First-principles data

| Crystal | Symmetry | Method | Remark | Enthalpy of mixing ΔH_mix from the R-3m end members BaMgCu2 and BaZnCu2 [meV per atom] |
|---|---|---|---|---|
| Ba3Mg2ZnCu6 | C2/m | HSE | doubtful: it includes the strain energy of another functional's geometry | 3.264 |